TaC(100)/BP(100) by r2SCAN+rVV10 → shortest interatomic distance across the interface 1.58 Å, interface dipole -1.05 eV
ZrTe2(0001)/Li2S(111) by r2SCAN+rVV10 → shortest interatomic distance across the interface 3.41 Å, interface dipole 0.48 eV